{"formula": "monoclinic CuF2(100) surface", "sg": "No. 14", "case": "outermost layer F, subsurface Cu, from the bulk band edges", "xc": "HSE06", "ionisation energy [eV]": 9.0}
{"formula": "InP", "case": "nearest-neighbor S_P–Sn_In pair", "xc": "HSE06", "binding energy for Fermi energy at the valence band edge (positive means attraction) [eV]": -0.57, "binding energy for Fermi energy at mid-gap (positive means attraction) [eV]": -0.57, "binding energy for Fermi energy at the conduction band edge (positive means attraction) [eV]": -0.08, "binding energy for neutral pair from neutral constituents (positive means attraction) [eV]": -0.08}